Calculated properties

Within hybrid DFT (HSE06), an N vacancy near the interface of pseudomorphic Al0.25Ga0.75N on GaN(0001) (1.6 Å into the Al0.25Ga0.75N from interface 2, the N face, (000-1), of GaN against Al0.25Ga0.75N) (remark: one site in one model; a metastable level; this method missed its lab check) is found to have a transition level above valence band of GaN (+3/+2) of 0.50 eV and a transition level above valence band of GaN (+2/+1) of 0.39 eV.
Within r2SCAN on HSE06 geometries, the Ni_Si defect in zinc-blende SiGe (an ordered alloy, charge +1, spin 1/2, about C3v symmetry, nucleus: Ge with 1 Ni at 2.31 Å and 3 Si at 2.41 Å, 2.31 Å from the atom with the most spin) (remark: sensitive to the k-mesh; rough, as it's sensitive to the k-mesh; the isotropic part lacks core polarization) is found to have an isotropic ⁷³Ge hyperfine coupling a of -58.1 MHz and an axial ⁷³Ge hyperfine coupling b (A∥ = a + 2b) of -8.53 MHz.